DFT results

lead indium oxide Pb2In2O5 (space group P4/mmm), using the Ba2In2O5 cell parameters; PBEsol; lowest ω_opt(Γ) (< 0 if imaginary): -161.9 cm^-1